Task: estimate the r2SCAN result for Nb3Ag2 (space group I4/mmm).
Answer: colour CIELAB (L*) 81, colour CIELAB (a*) 1, colour CIELAB (b*) 0.00 and colour CIELAB (C*) 1